First-principles data

ωB97X-D3(BJ) run on gas-phase insertion transition state [Pt(CH3)2(CO)2···SiCl2]‡ leading to Pt(SiCl2CH3)(CH3)(CO)2, on the singlet potential energy surface finished: magnitude of the imaginary wavenumber = 301 cm-1, sum of Hirshfeld atomic charges Σq over the fragment from reactant 1 = 0.09 e
ωB97X-D3(BJ) run on the transition state of the gas-phase protolysis MoBr4 + N2H4 → Mo(NH2NH)Br3 + HBr, triplet path finished: magnitude of the imaginary wavenumber = 282 cm-1, sum of Hirshfeld atomic charges Σq over the fragment from reactant 1 = -0.20 e, net spin population (α − β) on the first reactant moiety = 1.95
ωB97X-D3(BJ) run on gas-phase insertion transition state [NiCl2···SiHCl]‡ leading to Ni(SiHCl2)Cl, on the singlet potential energy surface (remark: spin-contaminated) finished: magnitude of the imaginary wavenumber = 74 cm-1, internuclear distance R(Ni–H) of the additional bond between the two reactant fragments = 1.63 angstrom, Mayer bond order of the additional Ni–H bond between the two reactants = 0.32, sum of Hirshfeld atomic charges Σq over the fragment from reactant 1 = -0.25 e, absolute value of the total spin population summed over the first reactant's atoms = 0.79
ωB97X-D3(BJ) run on the transition state of the gas-phase abstraction SiCl(CH3)3 + Cl → SiCl(CH2)(CH3)2 + HCl, doublet path finished: magnitude of the imaginary wavenumber = 1087 cm-1, sum of Hirshfeld atomic charges Σq over the fragment from reactant 1 = 0.18 e, net spin population (α − β) on the first reactant moiety = 0.65
ωB97X-D3(BJ) run on transition state of the gas-phase ligand exchange Ru(acac)2(CO)2 + SiH(CH3)3 → RuH(acac)(CO)2 + Si(CH3)3(OC(CH3)(CHC(CH3)(O))), singlet path; acac: acetylacetonate finished: magnitude of the imaginary wavenumber = 87 cm-1, internuclear distance R(Ru–Si) of the additional bond between the two reactant fragments = 3.07 angstrom, Mayer bond order of the additional Ru–Si bond between the two reactants = 0.21, sum of Hirshfeld atomic charges Σq over the fragment from reactant 1 = 0.06 e
ωB97X-D3(BJ) run on the transition state of the gas-phase protolysis Ti(CH3)2Cp2 + HI → Ti(CH3)2CpI + CpH, singlet path, step 1 of 2 finished: magnitude of the imaginary wavenumber = 207 cm-1, sum of Hirshfeld atomic charges Σq over the fragment from reactant 1 = 0.39 e
ωB97X-D3(BJ) run on transition state of the gas-phase protolysis Cu(dmap)2 + N2H4 → Cu(NH2NH)(dmap) + Hdmap, doublet path; Hdmap: 1-dimethylamino-2-propanol, dmap: 1-dimethylamino-2-propoxide finished: magnitude of the imaginary wavenumber = 967 cm-1, sum of Hirshfeld atomic charges Σq over the fragment from reactant 1 = 0.06 e, net spin population (α − β) on the first reactant moiety = 0.96
ωB97X-D3(BJ) run on transition state for the gas-phase ligand-exchange reaction SiBr3CH3 + Al(CH3)3 → SiBr2(CH3)2 + Al(CH3)2Br, on the singlet potential energy surface finished: magnitude of the imaginary wavenumber = 108 cm-1, sum of Hirshfeld atomic charges Σq over the fragment from reactant 1 = 0.00 e
ωB97X-D3(BJ) run on the transition state of the gas-phase ligand exchange Pt(CH3)2(cod) + SiH(CH3)3 → PtH(CH3)(cod) + Si(CH3)4, singlet path, step 1 of 2; cod: 1,5-cyclooctadiene finished: magnitude of the imaginary wavenumber = 80 cm-1, internuclear distance R(Pt–Si) of the additional bond between the two reactant fragments = 2.81 angstrom, Mayer bond order of the additional Pt–Si bond between the two reactants = 0.25, sum of Hirshfeld atomic charges Σq over the fragment from reactant 1 = -0.01 e
ωB97X-D3(BJ) run on transition state of the gas-phase ligand exchange Ni(Me-amd)2 + SiH2Cl2 → Ni(Me-amd)Cl + SiH2ClN(C(CH3)(NCH3))(CH3), singlet path; Me-amd: N,N'-dimethylacetamidinate (remark: spin-contaminated) finished: magnitude of the imaginary wavenumber = 64 cm-1, sum of Hirshfeld atomic charges Σq over the fragment from reactant 1 = 0.34 e, absolute value of the total spin population summed over the first reactant's atoms = 0.05
ωB97X-D3(BJ) run on transition state of the gas-phase oxidative addition Rh(MeCp) + CH4 → RhH(MeCp)(CH3), triplet PES, step 2/2 finished: magnitude of the imaginary wavenumber = 277 cm-1, sum of Hirshfeld atomic charges Σq over the fragment from reactant 1 = 0.15 e, net spin population (α − β) on the first reactant moiety = 1.80
ωB97X-D3(BJ) run on Sn(CH3)2F2 + HF → Sn(CH3)F3 + CH4 protolysis transition state in the gas phase, on the singlet potential energy surface finished: magnitude of the imaginary wavenumber = 1116 cm-1, sum of Hirshfeld atomic charges Σq over the fragment from reactant 1 = 0.14 e
ωB97X-D3(BJ) run on transition state of the gas-phase abstraction Mo((CH3)3CN)2Cl2 + CH3 → Mo(CH3C(CH2)(CH3)N)((CH3)3CN)Cl2 + CH4, reaction path with 2S+1 = 2 finished: magnitude of the imaginary wavenumber = 1841 cm-1, sum of Hirshfeld atomic charges Σq over the fragment from reactant 1 = 0.02 e, net spin population (α − β) on the first reactant moiety = 0.51
ωB97X-D3(BJ) run on the transition state of the gas-phase ligand exchange AlHCl2 + SiH4 → AlH2Cl + SiH3Cl, singlet path finished: magnitude of the imaginary wavenumber = 276 cm-1, internuclear distance R(Al–Si) of the additional bond between the two reactant fragments = 2.90 angstrom, Mayer bond order of the additional Al–Si bond between the two reactants = 0.20, sum of Hirshfeld atomic charges Σq over the fragment from reactant 1 = -0.02 e
ωB97X-D3(BJ) run on the transition state of the gas-phase protolysis Pt(NH2)3F3 + NH3 → Pt(NH2)4F2 + HF, singlet path finished: magnitude of the imaginary wavenumber = 186 cm-1, sum of Hirshfeld atomic charges Σq over the fragment from reactant 1 = -0.27 e
ωB97X-D3(BJ) run on the transition state of the gas-phase protolysis MoH2(EtCp)2 + CH3OH → MoH2(CH3O)(EtCp) + EtCpH, singlet path; EtCpH: 1-ethylcyclopentadiene finished: magnitude of the imaginary wavenumber = 1272 cm-1, sum of Hirshfeld atomic charges Σq over the fragment from reactant 1 = 0.09 e
ωB97X-D3(BJ) run on Al(CH3)ClI + HI → AlClI2 + CH4 protolysis transition state in the gas phase, on the singlet potential energy surface finished: magnitude of the imaginary wavenumber = 829 cm-1, internuclear distance R(Al–H) of the additional bond between the two reactant fragments = 1.91 angstrom, Mayer bond order of the additional Al–H bond between the two reactants = 0.14, sum of Hirshfeld atomic charges Σq over the fragment from reactant 1 = -0.11 e
B3LYP-D4/C-PCM run on TS3 (aqueous Sn–O cleavage by HF2⁻, Sn(OH)3-OSn(OH)3 cluster model of SnO2), 3 further explicit waters, etchant at 1 mol/L, a path on which the metal first binds the new group; at this point: Sn-O breaks finished: magnitude of the imaginary wavenumber = 55 cm-1
ωB97X-D3(BJ) run on transition state for the gas-phase ligand-exchange reaction Co(CH2CHCH2)(CO)3 + Al(C2H5)3 → Co(C2H5)(CO)3 + Al(CH2CHCH2)(C2H5)2, singlet PES, step 2/2 finished: magnitude of the imaginary wavenumber = 343 cm-1, internuclear distance R(Co–Al) of the additional bond between the two reactant fragments = 2.67 angstrom, Mayer bond order of the additional Co–Al bond between the two reactants = 0.22, sum of Hirshfeld atomic charges Σq over the fragment from reactant 1 = 0.10 e
ωB97X-D3(BJ) run on the transition state of the gas-phase reaction Al(CH3CH(CH3)O)(CH3)2 + SiCl(OSiH3)3 → Al(CH3CH(CH3)O)(CH3)Cl + Si(CH3)(OSiH3)3, singlet path; second reactant: a molecular model of a chloride; surface modeled: silica (remark: another of the model's groups binds in the highest saddle, which may lie too low) finished: magnitude of the imaginary wavenumber = 61 cm-1, internuclear distance R(Al–O) of the additional bond between the two reactant fragments = 1.83 angstrom, Mayer bond order of the additional Al–O bond between the two reactants = 0.67, sum of Hirshfeld atomic charges Σq over the fragment from reactant 1 = 0.22 e
ωB97X-D3(BJ) run on transition state for the gas-phase ligand-exchange reaction BBr3 + AlI3 → BBr2I + AlBrI2, singlet PES, step 2/2 finished: magnitude of the imaginary wavenumber = 128 cm-1, sum of Hirshfeld atomic charges Σq over the fragment from reactant 1 = -0.08 e
ωB97X-D3(BJ) run on the transition state of the gas-phase ligand exchange WO2Cl2 + BBr3 → WO2BrCl + BBr2Cl, singlet path, step 2 of 2 finished: magnitude of the imaginary wavenumber = 131 cm-1, sum of Hirshfeld atomic charges Σq over the fragment from reactant 1 = 0.03 e
ωB97X-D3(BJ) run on SiH2Cl2 + CH3C(O)OH → SiH2ClOC(CH3)(O) + HCl protolysis transition state in the gas phase, on the singlet potential energy surface finished: magnitude of the imaginary wavenumber = 135 cm-1, sum of Hirshfeld atomic charges Σq over the fragment from reactant 1 = -0.27 e
ωB97X-D3(BJ) run on the transition state of the gas-phase protolysis Pt(MeCp)(CH3)3 + (CH3)2NNH2 → Pt(CH3N(CH3)NH)(MeCp)(CH3)2 + CH4, singlet path finished: magnitude of the imaginary wavenumber = 1557 cm-1, sum of Hirshfeld atomic charges Σq over the fragment from reactant 1 = -0.09 e